Calculated properties

According to DFT-PBEsol, TiNbGe₂Si₂ (#5) has a cell parameter a of 4.874 angstrom, a unit cell dimension b of 8.418 angstrom, a unit cell dimension c of 4.989 angstrom, a density of 6.359 g/cm³, an average distance from each atom to its closest neighbor of 2.580 angstrom and a conventional unit-cell parameter β of 119.2 °. At the SCAN level, the (001) surface of Zn2Te3O8 (C2/c) (17.3 Å film) shows an ionization energy of 6.13 eV. At the DFT-PBE level, CuAl₂SiN₄ (#187) (remark: doubtful: it includes the strain energy of another functional's geometry) shows a formation energy of -0.57 eV atom⁻¹. At the DFT-PBEsol level, the (1 1 1) face of Ru₃Sb (#221) (6.8 Å thick layer) shows a work function of 4.55 eV. At the PBEsol+D3(BJ) level, ordered Al₀.₅Ga₀.₅BN₂ (#38) (remark: doubtful: it includes the strain energy of another functional's geometry) shows a mixing enthalpy with respect to Amm2 AlB₃N₄ and Amm2 AlGa₃N₄ of 149.4 meV/atom. At the DFT-PBE level, Hf₂Zr₂CN₃ (#12) shows a cell parameter a of 5.633 angstrom, a unit cell dimension b of 3.250 angstrom, a unit cell dimension c of 10.79 angstrom, a density of 10.13 g/cm³, an average distance from each atom to its closest neighbor of 2.272 angstrom and a mean nearest-neighbour (NN) distance of carbon for a coordination number of 6 of 2.294 angstrom. According to DFT-PBEsol, PtNiSi₂ (#99) has a cell volume per atom of 12.9 Å³/atom. At the DFT-PBEsol level, the point defect Sc_Zr in C15 ZrV₂ (site fraction 1/8) shows a substitutional energy of 0.72 eV.